r²SCAN gives the (10-10) surface of Zr3IrNi2Zn3 (space group P-62m) (12.2 Å film) a mean density of states in a window of roughly ±0.2 eV centred on EF of 0.707 states/eV per atom. r2SCAN+SOC gives the (0001) Ir3Ti4 surface (space group P6_3/m) (11.0-Å-thick slab) a mean density of states in a window of roughly ±0.2 eV centred on EF of 0.911 states/eV per atom. GGA-PBEsol gives NbZrHf2N4 (space group I-4m2) a mean density of states in a window of roughly ±0.2 eV centred on EF of 0.373 states/eV per atom, a Hill shear modulus of 163.1 GPa, a polycrystalline Young's modulus (Hill) of 412.1 GPa, a C11 of 645.4 GPa, a C12 of 113.0 GPa and a C13 of 112.3 GPa. r²SCAN gives the (0001) Ag2Au2Mg3 surface (space group R-3m) (13.4-Å-thick slab) (remark: doubtful) a mean density of states in a window of roughly ±0.2 eV centred on EF of 0.268 states/eV per atom. GGA-PBEsol gives Zn2Pt3 (space group R-3m) a mean density of states in a window of roughly ±0.2 eV centred on EF of 0.525 states/eV per atom. SOGGA gives the (11-20) surface of TaCoNiSi3 (space group R3m) (7.7 Å film) a mean density of states in a window of roughly ±0.2 eV centred on EF of 0.418 states/eV per atom. SG4 gives the (100) Ru2LaSiAs surface (space group I4mm) (12.6-Å-thick slab) a mean density of states in a window of roughly ±0.2 eV centred on EF of 0.500 states/eV per atom. LDA gives the (100) Ru3Nb surface (space group I4/mmm) (5.8-Å-thick slab) a mean density of states in a window of roughly ±0.2 eV centred on EF of 1.428 states/eV per atom. r2SCAN+SOC gives the (100) Ti3Ge surface (space group Cmcm) (9.0-Å-thick slab) a mean density of states in a window of roughly ±0.2 eV centred on EF of 1.096 states/eV per atom. TASK gives a nanosheet of TiHfTe4 (space group P2/m) (3-layer stack) a mean density of states in a window of roughly ±0.2 eV centred on EF of 0.229 states/eV per atom. WC gives Au5Pd4Sc (space group P-1) a mean density of states in a window of roughly ±0.2 eV centred on EF of 0.314 states/eV per atom. MS-B86bl gives the (11-20) AlCu5AgPt surface (space group R3m) (10.4-Å-thick slab) a mean density of states in a window of roughly ±0.2 eV centred on EF of 0.348 states/eV per atom. GGA-PBEsol gives the (110) L21 InCu2Sm surface (7.1-Å-thick slab) (remark: not the ground state) a mean density of states in a window of roughly ±0.2 eV centred on EF of 2.897 states/eV per atom and a spin polarisation in the vicinity of the Fermi level of 83.74 %. MS-B86bl predicts that Au3Ca2Sr (space group P4/mmm) has a mean density of states in a window of roughly ±0.2 eV centred on EF of 0.658 states/eV per atom. SCAN+rVV10 gives BiZrSc (space group P4/nmm) a mean density of states in a window of roughly ±0.2 eV centred on EF of 0.859 states/eV per atom. GGA-PBEsol predicts that the (101) Mg3Ba4 surface (space group I4/mmm) (12.5-Å-thick slab) has a mean density of states in a window of roughly ±0.2 eV centred on EF of 1.126 states/eV per atom.